DFT results

With r2SCAN+rVV10, we obtain for a C atom (bonded to H and 2 C, and to Ti of the surface; one of 4 alike) of intact adsorbed HfCp(NMe2)3 on clean C54-TiSi₂(001) slab (coverage 0.64 per nm²) (remark: the thin slab distorts; the surface is metastable, as it has a lower form; partly dissociated, with a bond stretched by over 18%; at best metastable, as a reacted form is lower) a d(C–H) of 1.08 Å, a smallest bond length d(C–C) of 1.40 Å, a max. C-C bond distance of 1.42 Å, an adsorbate–substrate bond distance d(C–Ti) of 2.45 Å and a vertical offset Δz from the highest non-H atom of the pre-adsorption surface of 2.6 Å.